* lanthanum palladium copper silicide LaPdCuSi2 (I-4m2), V_Pd^{0}: r2SCAN with the RPA's correction energy of a vacancy of Pd with the RPA's correction 2.32 eV
* CeHf3O8 (P-1): the study of doping limits (r2SCAN, against HSE06's band edges) p-type doping limit above the valence-band top 1.32 eV
* intermetallic Ba2CuZn (0001) (P6_3/mmc): RPBE (remark: on (0001), next to Ba and Zn) energy of H2's fragments side by side in RPBE -0.27 eV
* lanthanum silver fluoride LaAg5F8 (I-4m2): HSEsol volume 15.0 Å³/atom
* intermetallic NaCaBi2 (211) (P4/mmm): r2SCAN work function 3.22 eV
* orthorhombic Bi2S3: DD-RSH-CAM with spin-orbit coupling computed excess of the least direct gap over the band gap by DD-RSH-CAM 0.03 eV
* intermetallic NdZnIn (11-24) (P6_3/mmc): r2SCAN work function 3.56 eV
* niobium manganese boride NbMnB3 (Cmcm): r2SCAN energy of formation -0.65 eV/atom
* ScHf2Sb (Cmcm), (010) surface, slab: large: r2SCAN adsorption energy of H by r2SCAN -0.11 eV
* Y4Hf4ON7 (R3m), no spin: r2SCAN energy of formation -2.08 eV/atom
* Nb3Cr3C (Fd-3m), compare: mixture: RPBE volume in RPBE 13.93 Å³ per atom, formation energy in RPBE -0.195 eV per atom
* La2Sc2Si2O (I4/mmm): r2SCAN density 4.82 g/cm³, energy above competing phases -80 meV/atom, cohesive energy 5.58 eV/atom, states at Fermi level 0.41 per eV per atom